| formula | space group | system | functional | energy in BEEF-vdW above the mixture of its competing phases [meV per atom] |
|---|---|---|---|---|
| Ti$_{2}$B$_{2}$C | R-3m, No. 166 | compare: mixture | BEEF-vdW against the same mixture | 6 |